First-principles data

## intermetallic NbPd5 (R32, No. 155)
r2SCAN results
states at the Fermi level per eV per atom of its element (Nb 4d): 2.02
states at the Fermi level per eV per atom of its element (Pd 4d): 0.54

## intermetallic La3Co2Sn7 (Cmmm, No. 65)
r2SCAN results
sizes of spin moments (with spin-orbit coupling, Co): 0.70 μB
net spin moment (with spin-orbit coupling): 1.38 μB per formula unit

## Ca2B8O13(OH)2 (P-1)
r2SCAN shifted to the HSE06 gap results
refractive index at long wavelengths: 1.59
electronic permittivity: 2.52
refractive index at 589 nm: 1.60
birefringence at long wavelengths: 0.049
birefringence at 589 nm: 0.050
Abbe number: 86

## Ba3MgGe2O8 (P-3)
r2SCAN results
r2SCAN gap without the coupling: 4.73 eV

## ZrP2O7 (P21/c, No. 14)
r2SCAN results
distance to the next valence band: 0.00 eV

## La2GaGe3 (lanthanum gallium germanide) (Pmm2, No. 25)
r2SCAN results
formation energy: -0.76 eV per atom

## Ba2Ag3InGe4 (barium silver indium germanide) (P-4m2, No. 115)
r2SCAN results
plasma frequency: 3.87 eV
rms Fermi velocity: 6.24 ×10⁵ m/s
resistivity times mean free path: 21.9 ×10⁻¹⁶ Ω m²
lowest plasma frequency: 2.20 eV
highest plasma frequency: 4.47 eV
resistivity times mean free path along best axis: 16.9 ×10⁻¹⁶ Ω m²

## Ba2Au4Ge3Bi (P-4m2, No. 115)
r2SCAN results
states at the Fermi level: 0.45 per eV per atom

## intermetallic La12RuIr6 (R-3, No. 148)
r2SCAN results
nearest neighbours (La–Ir): 2.79 Å
nearest neighbours (La–Ru): 2.80 Å

## CoSnS (cobalt tin sulfide) (P21/c, No. 14)
r2SCAN results
gap slope with pressure: 1.9 meV/GPa
calculated gap slope with log volume: -0.22 eV
calculated least direct gap slope with log volume: -2.17 eV
hydrostatic bulk modulus: 119 GPa

## TlInS2 (thallium indium sulfide) (C2/c, No. 15)
r2SCAN+rVV10 results
energy above hull: 35 meV/atom
cohesive energy: 3.47 eV/atom
density: 5.90 g/cm³
formation energy with spin-orbit coupling: -0.639 eV/atom

## intermetallic PtAu (R-3m, No. 166)
r2SCAN results
mean Bader charge (Pt): -0.03 e
mean Bader charge (Au): 0.03 e

## intermetallic Sc3Zr13 (Amm2, No. 38)
r2SCAN results
nearest neighbours (Sc–Zr): 3.15 Å
nearest neighbours (Zr–Zr): 3.16 Å

## Ba3MoO6 (barium molybdenum oxide) (C2/m, No. 12)
r2SCAN + SOC results
valence spin splitting: 0.00 meV
valence spin splitting coefficient α: 0.00 eV Å
conduction spin splitting: 0.00 meV
conduction spin splitting coefficient α: 0.00 eV Å

## LiBiI4 (lithium bismuth iodide) (P2/m, No. 10)
r2SCAN+rVV10 results
bulk over shear modulus: 1.89
longitudinal sound speed: 2.17 km/s
transverse sound speed: 1.21 km/s
mean sound speed: 1.35 km/s
Debye temperature: 120 K
minimum lattice thermal conductivity: 0.23 W/(m K)

## Ni8PtB2 (nickel platinum boride) (C2/m, No. 12)
r2SCAN results
volume: 10.2 Å³ per atom

## BaPdIn2Ge (barium palladium indium germanide) (I4mm, No. 107)
r2SCAN results
unscreened plasma energy of free electrons: 4.95 eV
least unscreened plasma energy over polarisations: 4.48 eV
lowest plasmon: 11.68 eV
sunlight absorbed by an opaque piece: 44 %
daylight through a 10 nm film: 20 %
width of hyperbolic range: 0.00 eV

## NaFeN (sodium iron nitride) (P21/c, No. 14)
r2SCAN shifted to the HSE06 gap results
refractive index at long wavelengths: 2.63
electronic permittivity: 6.92
refractive index at 589 nm: 3.06
birefringence at long wavelengths: 0.746
birefringence at 589 nm: 1.100
onset of direct absorption at 1 per μm: 2.48 eV

## Y2Te2Se (Ibam, No. 72)
r2SCAN+rVV10 results
mean Bader charge (Y): 1.90 e
mean Bader charge (Te): -1.26 e
mean Bader charge (Se): -1.26 e

## intermetallic VCoPt (Cmcm, No. 63)
r2SCAN results
net magnetic moment: 0.00 μB per atom

## K4Ni3F10 (potassium nickel fluoride) (I4/mmm, No. 139)
r2SCAN+U results
calculated band gap: 5.13 eV

## LiPmSe2 (lithium promethium selenide) (R-3m, No. 166)
r2SCAN results
electron density of states mass: 1.1 m_e
effective density of conduction states at 300 K: 3e+19 per cm³
distance to the next conduction band: 2.64 eV
hole mass: 0.74 m_e
hole density of states mass: 1.5 m_e
effective density of valence states at 300 K: 4.7e+19 per cm³

## Na3Ce2Cl8 (sodium cerium chloride) (C2/m, No. 12)
r2SCAN+U results
nearest neighbours (Na–Cl): 2.74 Å
nearest neighbours (Ce–Cl): 2.78 Å

## Ce2VO2Se2 (C2/m)
r2SCAN results
field gradient Vzz (V): -6.84 ×10²¹ V/m²
field gradient's asymmetry (V): 0.08
quadrupole coupling size (V): 8.60 MHz
highest NQR line (V): 1.84 MHz
field gradient Vzz (O): 1.71 ×10²¹ V/m²
field gradient's asymmetry (O): 0.26